Calculations on interstitial H in Ga4TiO8 (C2/m) with r2SCAN with HSE06 band edges (remark: further charges may be stable) yield a ZPL position for hole capture by a center of charge 0 of 3.50 eV, a structural relaxation energy after a defect of charge 0 captures a hole of 0.75 eV, an avg. phonon energy (h⁺ capture at q = 0) of 79 meV, a Huang–Rhys factor S (lower bound, hole capture, q = 0) of 9.5, a classical barrier for nonradiative hole capture in charge state 0 of 2.53 eV and a peak emission energy Eem for hole capture at charge 0 (if radiative) of 2.75 eV.
With DFT-r2SCAN, we obtain for the (1 0 0) face of Y₅Mg₄Al (P4/mmm) (Mg₄Al termination above 5 Y) a work function φ of 3.58 eV.
Calculations on a Ce atom occupying a Cd lattice site in CdGa₄As₄S (R3m) (in the growth regime where the defect forms most readily) with r2SCAN with HSE06 band edges (remark: further charges may be stable) yield a defect formation energy with EF halfway between the VBM and CBM of 1.99 eV.
Calculations on the (011̄2) face of Zr₅In₂C₃ (R3̄m) (In termination above Zr, Zr, C and ZrC) with DFT-r2SCAN yield a work function φ of 3.61 eV.